Calculated properties

Crystal & Symmetry & System & Method & Remark & Electron effective mass [m_e] & lab value \\
\hline
Ga$_{2}$AlPAs$_{2}$ & I$\bar{4}$m2 & -1.2% (100) biaxial strain & DFT-PBEsol & - & 0.36 & - \\
beta-quartz SiO$_{2}$ & - & - & PBE+D3(BJ) & - & 0.53 & SiO2 (amorphous): electron mass 0.5 m_e (film, tunnelling effective mass, thermally grown thin oxide, Fowler-Nordheim tunnelling) \\
SnHfTe₄ & I-4 & under biaxial strain of +2.4% in the (001) plane, other dimensions fixed & DFT-PBEsol & doubtful: the gap is so narrow that the bands may be inverted & 0.62 & - \\
TiSi$_{3}$C$_{4}$ & P3m1 & - & rev-vdW-DF2 & - & 0.99 & - \\